Calculated properties

| Compound | System | Method | Remark | Result |
|---|---|---|---|---|
| the reaction MoO(OH)Br2* → MoO2Br2* + H* on Mo(110) | - | optB88-vdW//rev-vdW-DF2 | this method puts whole depositions too far uphill | reaction energy relative to isolated adsorbed species, without coadsorbate interactions -1.03 eV |
| porous organosilicate glass (SiCOH) with a CH3:Si ratio of 2:3 (Si27C18O45H54 model) | reaction Si-O + HF → Si-F + H-O of one molecule with one Si-O bond, for one 1.62 Å Si–O bond selected for low transition-state energy, attacked Si coordinated by 3 O and 1 C, leaving O by 2 Si, Si–O–Si angle 136° | r2SCAN+rVV10 | this method missed its lab check on reaction energies; the glass is a bond-switching model | reaction energy relative to the gas-phase molecule and the pristine glass (negative = exothermic) -0.25 eV |
| hydroxylated (111) surface of MgO with 13.1 bridging OH nm⁻² | reaction OH* + MeSO3H → O3SMe* + H2O (surface group's replacement), A = 0.91 nm² per surface cell | r2SCAN+rVV10 | not checked against measurements | E_rxn (separated products vs. separated reactants) -1.16 eV; reaction energy to the adsorbed product state, referenced to the separated reactants, before desorption -1.73 eV; E_des (product) 0.57 eV |
| Si0.5Ge0.5(100) surface with OH on the Si atom and H on the Ge atom of every dimer, on alternating sides of the dimer row | etch step (*Ge)(*GeH)(*Si)Si(OH) + HF(g) + H2O(g) → (*Ge)(*GeH)SiF(OH) + *SiH + H2O(g) (HF breaking the Si-Si back bond, with H2O as the proton's relay), reacting Si initially bonded to O (1.66 Å), Si (2.36 Å), Ge (2.40 Å) and Ge (2.47 Å), breaking the 2.36 Å bond, cell area 1.22 nm² | HSE06-D3(BJ)//r2SCAN+rVV10 | not checked against measurements; one random arrangement of the alloy; other bonds change too | energy of reaction for infinitely separated reactants and products -0.83 eV; E(adsorbed products) − E(separated reactants) -1.27 eV; energy required to desorb the volatile reaction product 0.44 eV |
| elementary step (CH3)3CNH2* + * → (CH3)3CNH* + H* on W(110) | - | rev-vdW-DF2 | not checked against measurements | reaction energy relative to isolated adsorbed species, without coadsorbate interactions -0.87 eV |
| reaction cyclo[CH(SiCl3)CHCHCHCH]* → cyclo[CH(SiCl2)CHCHCHCH]* + Cl* on Ni/Si-terminated NiSi(010) (axes b < a < c) | - | r2SCAN+rVV10//rev-vdW-DF2 | not checked against measurements | reaction energy relative to isolated adsorbed species, without coadsorbate interactions -1.08 eV |
| the reaction CH3CCH* → CH3CC* + H* on Si-terminated MnP-type RhSi(011) (axes b < a < c) | - | optB88-vdW//rev-vdW-DF2 | not checked against measurements | reaction energy relative to isolated adsorbed species, without coadsorbate interactions 0.63 eV |
| reaction of adsorbed TiF4 with adsorbed H to give adsorbed TiF3 and adsorbed HF on Al-terminated γ-TiAl(110) | - | rev-vdW-DF2 | this method puts whole depositions too far uphill | reaction energy relative to isolated adsorbed species, without coadsorbate interactions 2.63 eV |
| amorphous SiO2 with 4.1 OH per nm² | reaction Mo(CO)6 → Mo(CO)5* + CO at a full inhibitor layer of butyltrihydroxysilane (bound by Si(nBu)(OH)3 + H* → SiC4H11O2* + H2O; 2.8 per nm²), less one molecule per cell,, 1.45 nm² cell | rev-vdW-DF2//r2SCAN+rVV10 | not checked against measurements; one patch of a glass that a learned potential made; the slab has a lower form | reaction energy to the adsorbed products, relative to the separated reactants 0.54 eV |
| *CH2C(O)CHC(CH2)O → *CH2C(O)CHC(CH)O + *H on Ru(0001) predosed with oxygen to 3.9 atoms nm⁻² | in-plane cell area 1.02 nm² | optB88-vdW//rev-vdW-DF2 | not checked against measurements | reaction energy relative to isolated adsorbed species, without coadsorbate interactions 1.16 eV |
| the reaction CCHCH(C)O* → CCHCHC* + O* on Ir(211) | - | rev-vdW-DF2 | not checked against measurements | reaction energy relative to isolated adsorbed species, without coadsorbate interactions -1.03 eV |
| the reaction PF* → F* + P* on Si-terminated CoSi2(111) | - | RPBE//rev-vdW-DF2 | not checked against measurements | reaction energy relative to isolated adsorbed species, without coadsorbate interactions -0.65 eV |
| reaction Al(CH2CHCH2)(N(CH3)2)2* → Al(CH2CHCH2)(N(CH3)2)* + N(CH3)2* on Al/Rh-terminated RhAl(110) | - | rev-vdW-DF2 | this method puts whole depositions too far uphill | reaction energy relative to isolated adsorbed species, without coadsorbate interactions 0.22 eV |
| C2H4* → CH2CH* + H* on N/Ti-terminated TiN(100) | - | RPBE//rev-vdW-DF2 | not checked against measurements | reaction energy relative to isolated adsorbed species, without coadsorbate interactions 0.87 eV |
| (111) surface of silicon with one H atop every top-layer Si atom | etch step (*Si)GeH(OH)2 → *SiH + Ge(OH)2(g) (Ge(OH)2 leaving), surface area of 1.15 nm² per cell | ωB97M-V//r2SCAN+rVV10 | r2SCAN+rVV10 missed its lab check on desorption | net reaction energy after product desorption 0.58 eV; reaction energy of the product desorption step 0.21 eV |
| AlN(0001), with three F for every four top Al atoms | etch step *AlF + *N + HF(g) + H2O(g) → *AlF-F + *N-H + H2O(g) (HF splitting its H-F bond over AlF and N, with H2O as the proton's relay), at a site with one N that starts bonded to Al at 1.91, Al at 1.93, Al at 1.94 and Al at 1.95 Å, 1.00 nm² cell | rev-vdW-DF2//r2SCAN+rVV10 | not checked against measurements; other bonds change too; the polar slab has an unscreened field | ΔE_rxn (separated reactants → separated products, best site found) -0.84 eV |
| the reaction SiClCH3* → SiCH3* + Cl* on Si-terminated TiSi(210) (axes b < c < a) | - | r2SCAN+rVV10//rev-vdW-DF2 | not checked against measurements | reaction energy relative to isolated adsorbed species, without coadsorbate interactions 0.21 eV |
| H-passivated Si(001)-2×1, except at the reaction site, with a single As atom in the closest non-bonded top-layer site of the same type | reaction Cl* + H* → HCl(g) (recombinative desorption) at the two atoms of one dimer (Si-Cl and Si-H), As without H, 2.36 nm² supercell | r2SCAN+rVV10 | not checked against measurements | energy of reaction to the separated products 3.05 eV; surface reaction energy excluding product desorption 2.74 eV; E_des (product) 0.31 eV |
| the reaction CH3CH(CH)OH* → CH3C(CH)OH* + H* on Rh(111) | - | rev-vdW-DF2 | not checked against measurements | reaction energy relative to isolated adsorbed species, without coadsorbate interactions -0.32 eV |
| non-crystalline InGaZnO4 with 6.9 surface OH per nm² | reaction O-H* + Ti(NMe2)4 → O-Ti(NMe2)3* + HNMe2 (first ligand exchange), A = 1.16 nm² per surface cell | HSE06-D3(BJ)//r2SCAN+rVV10 | not checked against measurements; one patch of a glass that a learned potential made; other bonds change too | E_rxn (separated products vs. separated reactants) -2.23 eV; reaction energy to the adsorbed product state, referenced to the separated reactants, before desorption -2.68 eV; E_des (product) 0.45 eV |
| reaction of adsorbed SiN(CH3)2 with adsorbed H to give adsorbed HN(CH3)2 and adsorbed Si on the Si-terminated (112) surface of tetragonal MoSi2 | - | r2SCAN+rVV10//rev-vdW-DF2 | not checked against measurements | reaction energy relative to isolated adsorbed species, without coadsorbate interactions -0.14 eV |
| elementary step CH2COH* + * → CHCOH* + H* on Ni(111) | - | rev-vdW-DF2 | not checked against measurements | reaction energy relative to isolated adsorbed species, without coadsorbate interactions -0.63 eV |
| the reaction cyclo[C(CCH3)CCHCHCH]* → cyclo[C(CCH2)CCHCHCH]* + H* on Al/Ni-terminated NiAl(110) | - | RPBE//rev-vdW-DF2 | not checked against measurements | reaction energy relative to isolated adsorbed species, without coadsorbate interactions 0.22 eV |
| otherwise H-covered GaN(0001), with one Sc atom in the nearest like top site that isn't bonded to the site | reaction CH3* + H* → CH4(g) (recombinative desorption) at two neighbouring top atoms (Ga-CH3 and Ga-H), H on three top atoms in four, 1.05 nm² cell | RPBE//r2SCAN+rVV10 | not checked against measurements; the surface rearranged as it relaxed | energy of reaction to the separated products 2.42 eV; surface reaction energy excluding product desorption 2.65 eV; E_des (product) -0.23 eV |